DFT results

According to DFT (PBE), a neutral Sn vacancy (V(Sn)) in a sheet of SnBiSbTe4 (28 atoms per supercell) (remark: doubtful: the moment doesn't fit the electron count, so bands are partly filled on this k-mesh) has a total spin moment per cell of 1.9 μ_B and a maximum atom-resolved spin moment of 0.059 μ_B.

At the PBE+D3 level, Zn-site Ag (Ag(Zn)) in ZnGeN2 (space group R3m) (dopant: Ag, 14.3%) shows a total spin moment per cell of 0.935 μ_B and a maximum atom-resolved spin moment of 0.159 μ_B.

At the r2SCAN meta-GGA level, O-site F (F(O)) (3-fold site) in ordered Zr0.75Ti0.25O2 (space group Fmm2) (1 out of 16) shows a total spin moment per cell of 1 μ_B and a maximum atom-resolved spin moment of 0.453 μ_B.

At the DFT (PBEsol) level, N-site C (C(N)) (site 1 of 6) in InGaAl4N6 (space group Cm) (1 out of 24) shows a total spin moment per cell of 1 μ_B and a maximum atom-resolved spin moment of 0.325 μ_B.

At the DFT (PBEsol) level, O-site P (P(O)) (next to 2 Si) in GeSiN2O (space group Cm) (1 out of 6) shows a total spin moment per cell of 1 μ_B and a maximum atom-resolved spin moment of 0.316 μ_B.

According to r²SCAN+rVV10, Mg-site Bi (Bi(Mg)) (4-fold site) in Mg2Ti3O8 (space group P6_3mc) (1 out of 4) has a total spin moment per cell of 1 μ_B and a maximum atom-resolved spin moment of 0.190 μ_B.

At the DFT (PBEsol) level, Te-site Bi (Bi(Te)) in rock-salt PbTe (1 out of 16) (remark: doubtful) shows a total spin moment per cell of 0.145 μ_B and a maximum atom-resolved spin moment of 0.028 μ_B.

According to DFT-LDA, S-site I (I(S)) in ordered GaTe0.25S0.25Se0.5 (space group P3m1) (1 out of 4) (remark: doubtful) has a total spin moment per cell of 0.001 μ_B and a maximum atom-resolved spin moment of 0.000 μ_B.

At the r²SCAN+rVV10 level, S-site P (P(S)) (site 5 of 5) in ordered SnS1.75Se0.25 (space group Pm) (dopant: P, 7.14%) shows a total spin moment per cell of 1 μ_B and a maximum atom-resolved spin moment of 0.242 μ_B.

According to DFT (PBEsol), Cu-site Mn (Mn(Cu)) in CoCuAl (space group F-43m) (1 out of 8) (remark: doubtful) has a total spin moment per cell of 5.361 μ_B.

According to rev-vdW-DF2, Pb substituting for In in wurtzite InP (space group P63mc) (1 in 18) (remark: doubtful) has a total spin moment per cell of 0.246 μ_B and a maximum atom-resolved spin moment of 0.026 μ_B.

According to PBE+D3, a neutral N vacancy (V(N)) in sinoite (Si2N2O) (30 atoms per supercell) has a total spin moment per cell of 1 μ_B and a maximum atom-resolved spin moment of 0.144 μ_B.